DFT results

When a neutral Sb vacancy defect (site 3 of 7) in InGa₆Sb₇ (P1, triclinic) (28-atom simulation cell, with respect to the elemental phases) is calculated with DFT (LDA) (remark: doubtful: it includes the strain energy of another functional's geometry), the energy of formation is 3.07 eV.
When a neutral Mg vacancy defect in Ca₂MgAu (P4/mmm, tetragonal) (32-atom simulation cell, with respect to the elemental phases) is calculated with DFT (r2SCAN), the energy of formation is 0.64 eV.
We ran PET-OMat-S (machine-learned potential) on neutral Pt on the Te site in Sc₆PtTe₂ (P31m, trigonal) (27-atom simulation cell, with respect to the elemental phases) and found that its energy of formation is 0.29 eV.
When neutral Au on the Y site in Ca₂YAu₃ (Cmmm, orthorhombic) (24-atom simulation cell, with respect to the elemental phases) is calculated with hybrid DFT (HSE06) (remark: doubtful: it includes the strain energy of another functional's geometry), the energy of formation is 0.66 eV.
When a neutral K vacancy defect in K₂RuO₂F₄ (C2/m, monoclinic) (36-atom simulation cell, with respect to the elemental phases) is calculated with SevenNet-l3i5 (machine-learned potential), the energy of formation is 4.33 eV.
We ran hybrid DFT (HSE06) on the neutral H interstitial in In₄AsSb₃ (Pmm2, orthorhombic) (32-atom simulation cell, with respect to the elemental phases) (remark: doubtful: it includes the strain energy of another functional's geometry) and found that its energy of formation is 1.14 eV.
We ran hybrid DFT (HSE06) on a neutral Rh vacancy defect in Rh₆In₃B₂Sn₂ (P6̄2m, hexagonal) (26-atom simulation cell, with respect to the elemental phases) (remark: doubtful: it includes the strain energy of another functional's geometry) and found that its energy of formation is 2.29 eV.
When a neutral Ni vacancy defect in NbNiCuAl (F4̄3m, cubic) (32-atom simulation cell, with respect to the elemental phases) is calculated with DFT (r2SCAN), the energy of formation is 1.60 eV.
We ran AM05 on neutral Cd on the Sb site in CdSnAsSb (I2₁2₁2₁, orthorhombic) (32-atom simulation cell, with respect to the elemental phases) (remark: doubtful: it includes the strain energy of another functional's geometry) and found that its energy of formation is 1.01 eV.
When a neutral Ga vacancy defect in GaAsS₃Se (P1, triclinic) (36-atom simulation cell, with respect to the elemental phases) is calculated with DFT (r2SCAN), the energy of formation is 3.96 eV.
We ran hybrid DFT (HSE06) on a neutral Ba vacancy defect in Ba₂Ti₅O₉ (P4/mmm, tetragonal) (32-atom simulation cell, with respect to the elemental phases) (remark: doubtful: it includes the strain energy of another functional's geometry) and found that its energy of formation is 3.96 eV.
When a neutral Al vacancy in Al4PAsSb2 (I-4) (40-atom cell, from the pure elements) is calculated with DFT-PBEsol, the energy of formation is 3.24 eV.